Simulation summary

[r2SCAN ΔSCF on r2SCAN+rVV10 geometries] TiN(111), with a full layer of NH in the places of the next N, C atom (bonded to 3 H and Al; one of 2 alike) of intact adsorbed AlMe2(OiPr), coverage 1.08 per nm² (remark: not checked against measurements; an idealized termination; the hole is probably overscreened in this small cell): core-level C 1s binding-energy shift (relative to C bonded to 3 H and Al in gaseous AlMe2(OiPr), after adding the adsorbate-free surface's work function) = -3.21 eV, final-state (screening) part of the C 1s shift (relative to C bonded to 3 H and Al in gaseous AlMe2(OiPr), after adding the adsorbate-free surface's work function) = -1.53 eV
[r2SCAN] a-In–Ga–Zn–O with cation ratio In:Ga:Zn = 2:1:3, O atom (neighbours Zn at 1.98 Å (which has 4 O), In at 2.08 Å (5 O), Zn at 2.28 Å (5 O), In at 2.30 Å (5 O); 2.66 Å from the defect) at interstitial H (charge -1; as H on metal; nearest metals Zn at 1.6 Å, In at 1.9 Å, In at 3.1 Å, In at 3.3 Å and Zn at 3.5 Å) (remark: not checked against measurements; a learned potential made the glass; usually not the lowest form at this charge; without the cell's charged background, about 0.2 eV higher per unit of positive charge; with the core hole its sign may differ): initial-state O 1s binding-energy shift (relative to its element's mean in the defect-free film) = -0.30 eV, initial-state O 1s binding-energy shift (relative to the same atom without the defect) = -0.55 eV
[r2SCAN] orthorhombic Ni2Si (Pnma, #62), rhenium diffusing by the vacancy mechanism, substitutional on the Ni site, paired with a Ni vacancy, b < a < c setting (remark: not checked against measurements; activation energies built on it missed their lab check): migration barrier (along [010]) = 1.81 eV, upper bound on the migration barrier (within the (100) plane) = 2.62 eV, upper bound on the migration barrier (in all three dimensions) = 2.85 eV, top of the highest hop in which the guest moves (above the lowest guest-vacancy pair) = 1.81 eV
[r2SCAN+rVV10] non-crystalline SiO2 bearing 4.1 surface OH groups per nm², reaction O-H* + O-BH2* → (O)2BH* + H2 (later ligand exchange; following O-H* + BH3 → O-BH2* + H2; the grafted B is bonded to one O and one OH of the surface), 1.45 nm² surface cell (remark: one patch of a glass that a learned potential made): highest occupied level of the slab (before the step, relative to vacuum) = -7.54 eV, lowest unoccupied level of the slab (before the step, relative to vacuum) = -1.88 eV, change in the cell's outward dipole (at the transition state, from the surface before the step) = 0.06 e Å
[LAK on r2SCAN geometries] a-In–Ga–Zn–O with cation ratio In:Ga:Zn = 4:1:1, O atom (bonded to 2 In and 1 Ga; 3.77 Å from the defect) at interstitial H (charge -1; as a hydroxyl; nearest metals In at 2.6 Å, In at 2.7 Å, In at 2.7 Å, In at 3.0 Å and In at 3.1 Å) (remark: such values missed their lab check; a learned potential made the glass; it may ionize in a larger cell; metals trap two of the electrons, and in HSE06 such forms are almost never as stable as charge +1): quadrupole coupling C_Q of ¹⁷O = 4.97 MHz
[optB88-vdW//rev-vdW-DF2] the reaction CH3CH2OH* → CH3CHOH* + H* on Ir(111) precovered with 1.9 hfac per nm², 1.61 nm² cell, hfac: hexafluoroacetylacetonate (remark: the same calculation in rev-vdW-DF2 missed its lab check on clean surfaces' barriers; the barrier may be too high, as the path starts above the reactants' lowest state; any barrier to entering the layer is left out): energy of the transition state relative to the gas-phase reactant = -0.12 eV
[r2SCAN] non-crystalline In-Ga oxide of metal composition In:Ga = 1:5, O atom (bonded to 1 In and 2 Ga; 3.62 Å from the defect) at an O vacancy holding two H (charge 0; as two H on metals; the missing O was bonded to 3 Ga; nearest metals Ga at 1.9 Å, Ga at 1.9 Å, Ga at 2.1 Å, Ga at 3.1 Å and Ga at 3.6 Å) (remark: not checked against measurements; a learned potential made the glass; with the core hole its sign may differ): initial-state O 1s binding-energy shift (relative to its element's mean in the defect-free film) = -0.25 eV, initial-state O 1s binding-energy shift (relative to the same atom without the defect) = 0.01 eV
[r2SCAN on r2SCAN+rVV10 geometries] clean (111) surface of aluminum, Si atom (in SiH3; bonded to 3 H, and to Al of the surface) of the adsorbed product of the step SiH4 → SiH3* + H*, surface coverage 0.91 nm⁻² (remark: the product may have lower forms): Bader charge of Si (ground state) = 1.43 e, Bader charge of Si (with the core hole, counting its charge) = 0.80 e, adsorbate's gain of Bader electrons with the core hole (which overstates the charge transfer) = 0.58
[r2SCAN] InAs:Sn (F-43m, N_Sn = 5.6×10²⁰ cm⁻³, 3.12% of As sites), ordered doping with neutral centers, lattice parameters constrained to undoped r2SCAN+rVV10 values, excluding spin-orbit coupling (remark: not checked against measurements): spectral weight kept by the unfolded band (at the Fermi surface) = 64 %, share of the band on Sn (at the Fermi surface) = 15 %, share of the band on the replaced atom before doping (at the Fermi surface) = 2.3 %
[a mean-field microkinetic model on r2SCAN+rVV10//rev-vdW-DF2 (worse than guessing on published processes)] thermal ALD cycle MoBr4 → purge → Si2Cl6 → purge → H2 → purge for Mo5Si3 on the Si-terminated (110) surface of Mo5Si3, doses: 10 Pa for 2 s then 100 Pa for 10 s then 100 Pa for 10 s, with 5 s purges (remark: this model missed its lab check; growth from the precursor alone may be false; some by-products' volatility is assumed; no growth of Mo5Si3, with solid MoBr2 favoured; that may be false, as this functional puts deposition too far uphill): net Mo growth per cycle (100 °C) = 0.00 atoms/nm², net Si growth per cycle (100 °C) = 0.00 atoms/nm², net Mo growth per cycle (200 °C) = 0.00 atoms/nm², net Si growth per cycle (200 °C) = 0.00 atoms/nm²
[RPBE//r2SCAN+rVV10] bulk solid CuCl (F-43m), etch reaction CuCl(s) + dmpe(g) → CuCl(dmpe)(g) (dmpe = 1,2-bis(dimethylphosphino)ethane) (remark: only r2SCAN+rVV10 has a lab check's verdict): overall reaction energy per atom removed = -0.97 eV
[r2SCAN] regular C-C bond with added H and OH near the interface of SiO2 on the polar faces of 4H-SiC (model 4), 1.1 Å deep in 4H-SiC, interface 1, Si-face (0001) 4H-SiC/SiO2 (remark: one site in one model; a lower structure may be missing; the defect moves or rebonds away from this site; a nearby site is lower; a lower state of another sort isn't counted; not checked against measurements): binding energy (positive if bound) relative to a free H atom and a free OH radical (Fermi level at the VBM of 4H-SiC) = 4.39 eV